Simulation summary

When an ordered monolayer of the alcohol C18H38O (R-OH → RO* + H*, R = octadecyl, H* on a surface anion) on rutile GeO₂, clean (110) surface is calculated with BEEF-vdW on rev-vdW-DF2 geometries (remark: not checked against measurements; sensitive to the slab's thickness; a small difference, which magnifies errors; at one density or more, protons moved, so the layer isn't quite the equation's product), the energy change per molecule added on taking the packing density from 2.80 to 3.74 per nm² (negative if energy is released) is -2.3 eV and the energy change per molecule added on taking the packing density from 3.74 to 4.20 per nm² (negative if energy is released) is 1.7 eV.
We ran PW6B95-D3(BJ)//ωB97X-D3(BJ) on the gas-phase addition MoO2(acac)2 + Si2H6 → MoO(SiH3O)(SiH3)(acac)2 (acac: acetylacetonate) (remark: not checked against measurements; a lower saddle may exist) and found that its activation enthalpy at 298 K relative to the separated reactants on the singlet surface is 148.1 kJ/mol.
When aqueous HF₂⁻ cleaving the Si-O bond of Si(C(CH₃)₃)(OH)₂-OSiH₃ (low-k film or silane monolayer, cluster model) (extra explicit waters: 3, etchant: 1 M, mechanism: associative) is calculated with B3LYP-D4/C-PCM (remark: this method missed its lab check), the free energy rise between the two structures that determine the ωB97M-V barrier (25 °C) is 80.4 kJ/mol.
We ran r2SCAN on a Zn atom (bonded to 4 O; 3.72 Å from the defect) at interstitial H (charge -1; as H on metal; nearest metals In at 1.7 Å, Zn at 1.8 Å, In at 2.1 Å, In at 3.3 Å and In at 3.4 Å) in amorphous ternary oxide containing indium and zinc in a mole ratio of 2 to 1 (remark: not checked against measurements; a learned potential made the glass; usually not the lowest form at this charge; without the cell's charged background, about 0.2 eV higher per unit of positive charge; with the core hole its sign may differ) and found that its Zn 1s binding energy shift without final-state effects, relative to the Zn average in the defect-free film is 0.32 eV and its Zn 1s BE shift (initial state only, same atom, defective minus pristine) is -0.20 eV.